First-principles data

Calculations on an interstitial H atom (H_i) in WN2 (space group P63/mmc, No. 194) with r²SCAN, against HSE06's band edges yield a defect's donor level, below the conduction-band bottom of 0.04 eV, a defect's deepest level, from the nearer band edge of 0.04 eV and a formation energy of interstitial H⁺ at the valence-band top of 2.23 eV.
Calculations on an interstitial H atom (H_i) in Ga5As3S3 (space group Pmm2, No. 25) with r²SCAN+rVV10, against HSE06's band edges yield a defect's donor level, below the conduction-band bottom of 0.33 eV, a defect's acceptor level, above the valence-band top of 1.42 eV, a defect's deepest level, from the nearer band edge of 0.33 eV and a formation energy of interstitial H⁺ at the valence-band top of 0.02 eV.
Calculations on an interstitial H atom (H_i) in SrAl2Te4 (space group I422, No. 97) with r²SCAN, against HSE06's band edges yield a defect's donor level, below the conduction-band bottom of 0.83 eV, a defect's acceptor level, above the valence-band top of 1.37 eV, a defect's deepest level, from the nearer band edge of 0.83 eV and a formation energy of interstitial H⁺ at the valence-band top of 0.79 eV.
Calculations on a substitutional B impurity at the Si site (B_Si) in SiTe2 (space group I-42d, No. 122) with r²SCAN, against HSE06's band edges yield a defect's donor level, below the conduction-band bottom of 2.02 eV, a defect's acceptor level, above the valence-band top of 1.01 eV and a defect's deepest level, from the nearer band edge of 1.01 eV.
With r²SCAN+rVV10, against HSE06's band edges, we obtain for Cs on Ba's site in Ba2MgH6 (space group Fm-3m) a defect's donor level, below the conduction-band bottom of 2.06 eV, a defect's acceptor level, above the valence-band top of 1.32 eV and a defect's deepest level, from the nearer band edge of 1.32 eV.
With a hydrogen-like model (on r²SCAN's band mass), we obtain for interstitial H in HgCdTeSe (space group R3m) (remark: a hydrogen-like estimate) a defect's donor level, below the conduction-band bottom of 0.00 eV and a defect's deepest level, from the nearer band edge of 0.00 eV.
Calculations on Se vacancy in Rb2Zn2ThSeS4 (space group Cmcm) with r²SCAN, against HSE06's band edges yield a defect's donor level, below the conduction-band bottom of 1.62 eV and a defect's deepest level, from the nearer band edge of 0.44 eV.
Calculations on a substitutional P impurity at the S site (P_S) in HgZn2SiS5 (space group P1, No. 1) with r²SCAN+rVV10, against HSE06's band edges yield a defect's donor level, below the conduction-band bottom of 2.09 eV, a defect's acceptor level, above the valence-band top of 1.00 eV, a defect's deepest level, from the nearer band edge of 1.00 eV, a peak energy of the acceptor's emission of 1.91 eV and a defect's classical barrier to capture of 2.32 eV.
With r²SCAN, against HSE06's band edges, we obtain for an interstitial H atom (H_i) in NaLiB12C2 (space group Imma, No. 74) a defect's donor level, below the conduction-band bottom of 1.81 eV, a defect's acceptor level, above the valence-band top of 2.33 eV, a defect's deepest level, from the nearer band edge of 1.02 eV and a formation energy of interstitial H⁺ at the valence-band top, from H2 gas of -0.07 eV.
With r²SCAN, against HSE06's band edges, we obtain for interstitial Na in ZrMo2O8 (space group C2/c) a defect's donor level, below the conduction-band bottom of 0.89 eV and a defect's deepest level, from the nearer band edge of 0.89 eV.
Calculations on an interstitial H atom (H_i) in Se2S (space group C2, No. 5) with r²SCAN+rVV10, against HSE06's band edges (remark: relaxed again to a b axis 14% shorter than its try's) yield a defect's donor level, below the conduction-band bottom of 1.17 eV, a defect's acceptor level, above the valence-band top of 0.88 eV, a defect's deepest level, from the nearer band edge of 0.88 eV and a formation energy of interstitial H⁺ at the valence-band top of 0.78 eV.
With r²SCAN, against HSE06's band edges, we obtain for Ni on Cu's site in Rb2Cu2TeS (space group P21/m) a defect's donor level, below the conduction-band bottom of 2.15 eV, a defect's acceptor level, above the valence-band top of 2.20 eV, a defect's deepest level, from the nearer band edge of 0.51 eV, a peak energy of the acceptor's emission of 1.95 eV and a defect's classical barrier to capture of 4.98 eV.
Calculations on a substitutional Be impurity at the Al site (Be_Al) in InAlS3 (space group P61, No. 169) with r²SCAN, against HSE06's band edges yield a defect's donor level, below the conduction-band bottom of 2.47 eV, a defect's acceptor level, above the valence-band top of 0.97 eV, a defect's deepest level, from the nearer band edge of 0.97 eV, a peak energy of the acceptor's emission of 2.01 eV and a defect's classical barrier to capture of 1.62 eV.
With r²SCAN, against HSE06's band edges, we obtain for a substitutional P impurity at the S site (P_S) in KDyS2 (space group R-3m, No. 166) (remark: 4f levels left out) a defect's donor level, below the conduction-band bottom of 2.50 eV, a dopant acceptor level above the valence-band top of 1.31 eV and a defect's deepest level, from the nearer band edge of 1.31 eV.
Calculations on B on C's site in Al2CS (space group P-3m1) with r²SCAN+rVV10, against HSE06's band edges yield a defect's donor level, below the conduction-band bottom of 2.93 eV, a dopant acceptor level above the valence-band top of 1.32 eV and a defect's deepest level, from the nearer band edge of 1.32 eV.
With r²SCAN, against HSE06's band edges, we obtain for an interstitial H atom (H_i) in Ba3In3Ge2TaO14 (space group P3, No. 143) a defect's donor level, below the conduction-band bottom of 0.59 eV, a defect's acceptor level, above the valence-band top of 3.79 eV, a defect's deepest level, from the nearer band edge of 0.59 eV and a formation energy of interstitial H⁺ at the valence-band top, from H2 gas of -2.20 eV.
With r²SCAN+rVV10, against HSE06's band edges, we obtain for an interstitial H atom (H_i) in Mo3TeS5 (space group Cmc21, No. 36) a defect's donor level, below the conduction-band bottom of 0.23 eV, a defect's acceptor level, above the valence-band top of 1.05 eV, a defect's deepest level, from the nearer band edge of 0.23 eV and a formation energy of interstitial H⁺ at the valence-band top of 1.12 eV.
Calculations on an interstitial H atom (H_i) in Be5CN2 (space group P63mc, No. 186) with r²SCAN, against HSE06's band edges yield a defect's donor level, below the conduction-band bottom of 1.54 eV, a defect's acceptor level, above the valence-band top of 1.20 eV, a defect's deepest level, from the nearer band edge of 1.20 eV and a formation energy of interstitial H⁺ at the valence-band top of 1.23 eV.
Calculations on an interstitial H atom (H_i) in Hg2SnSiP4 (space group I-4, No. 82) with a hydrogen-like model (on r²SCAN's band mass) (remark: a hydrogen-like estimate) yield a defect's donor level, below the conduction-band bottom of 0.00 eV and a defect's deepest level, from the nearer band edge of 0.00 eV.
Calculations on an interstitial F atom (F_i) in calcium ferrite-type CaAl2O4 with r²SCAN, against HSE06's band edges yield a defect's donor level, below the conduction-band bottom of 3.91 eV, a defect's acceptor level, above the valence-band top of 2.84 eV and a defect's deepest level, from the nearer band edge of 2.84 eV.
With r²SCAN, against HSE06's band edges, we obtain for an interstitial H atom (H_i) in AgHgTeI (space group Pmma, No. 51) (remark: relaxed again to a c axis 6% longer than its try's) a defect's donor level, below the conduction-band bottom of 0.83 eV, a defect's acceptor level, above the valence-band top of 1.34 eV, a defect's deepest level, from the nearer band edge of 0.83 eV and a formation energy of interstitial H⁺ at the valence-band top of 0.62 eV.
Calculations on a C-site vacancy (V_C) in T2-MgAl2C2 with r²SCAN+rVV10, against HSE06's band edges yield a defect's donor level, below the conduction-band bottom of 0.63 eV, a defect's acceptor level, above the valence-band top of 2.16 eV and a defect's deepest level, from the nearer band edge of 0.79 eV.
With r²SCAN+rVV10, against HSE06's band edges, we obtain for an interstitial H atom (H_i) in TaS2Br2 (space group C2/m, No. 12) a defect's donor level, below the conduction-band bottom of 2.26 eV, a defect's acceptor level, above the valence-band top of 0.98 eV, a defect's deepest level, from the nearer band edge of 0.98 eV and a formation energy of interstitial H⁺ at the valence-band top of 1.43 eV.
With r²SCAN+rVV10, against HSE06's band edges, we obtain for an interstitial H atom (H_i) in IrAsTe (space group P213, No. 198) a defect's donor level, below the conduction-band bottom of 0.08 eV, a defect's acceptor level, above the valence-band top of 1.38 eV, a defect's deepest level, from the nearer band edge of 0.08 eV and a formation energy of interstitial H⁺ at the valence-band top of 0.66 eV.
With r²SCAN+rVV10, against HSE06's band edges, we obtain for Sb on Te's site in LiMg3InTeSe4 (space group P1) a defect's donor level, below the conduction-band bottom of 1.98 eV, a defect's acceptor level, above the valence-band top of 1.34 eV, a defect's deepest level, from the nearer band edge of 1.34 eV, a peak energy of the acceptor's emission of 1.17 eV and a defect's classical barrier to capture of 0.74 eV.
With r²SCAN, against HSE06's band edges, we obtain for Fe on Al's site in AlTiPN4 (space group R3) a defect's donor level, below the conduction-band bottom of 2.96 eV, a defect's acceptor level, above the valence-band top of 2.06 eV and a depth of Fe's deepest level of 1.12 eV.
Calculations on an interstitial H atom (H_i) in Al2SbAs (space group P3m1, No. 156) with r²SCAN+rVV10, against HSE06's band edges yield a defect's donor level, below the conduction-band bottom of 0.75 eV, a defect's acceptor level, above the valence-band top of 0.27 eV, a defect's deepest level, from the nearer band edge of 0.27 eV and a formation energy of interstitial H⁺ at the valence-band top of 1.65 eV.
With r²SCAN+rVV10, against HSE06's band edges, we obtain for an interstitial H atom (H_i) in NbTeSeI2 (space group P-1, No. 2) a defect's donor level, below the conduction-band bottom of 0.92 eV, a defect's acceptor level, above the valence-band top of 0.53 eV, a defect's deepest level, from the nearer band edge of 0.53 eV and a formation energy of interstitial H⁺ at the valence-band top, from H2 gas of 1.37 eV.
Calculations on a substitutional As impurity at the Se site (As_Se) in SrCuBeGaSe4 (space group P31, No. 144) with r²SCAN, against HSE06's band edges yield a defect's donor level, below the conduction-band bottom of 2.45 eV, a defect's acceptor level, above the valence-band top of 0.95 eV, a defect's deepest level, from the nearer band edge of 0.95 eV, a peak energy of the acceptor's emission of 1.51 eV and a defect's classical barrier to capture of 2.45 eV.
With r²SCAN, against HSE06's band edges, we obtain for P on S's site in Zn4AlAsS4 (space group I-4) a defect's donor level, below the conduction-band bottom of 2.49 eV, a defect's acceptor level, above the valence-band top of 0.81 eV, a defect's deepest level, from the nearer band edge of 0.81 eV, a peak energy of the acceptor's emission of 1.81 eV and a defect's classical barrier to capture of 3.39 eV.
Calculations on an interstitial H atom (H_i) in B7AsP6 (space group R3, No. 146) with r²SCAN, against HSE06's band edges yield a defect's donor level, below the conduction-band bottom of 0.99 eV, a defect's deepest level, from the nearer band edge of 0.96 eV, a defect's acceptor level, above the valence-band top of 1.33 eV and a formation energy of interstitial H⁺ at the valence-band top of 2.35 eV.
With r²SCAN+rVV10, against HSE06's band edges, we obtain for an interstitial H atom (H_i) in LiCaAs (space group Pnma, No. 62) a defect's donor level, below the conduction-band bottom of 1.34 eV, a defect's acceptor level, above the valence-band top of 0.46 eV, a defect's deepest level, from the nearer band edge of 0.46 eV and a formation energy of interstitial H⁺ at the valence-band top of 1.08 eV.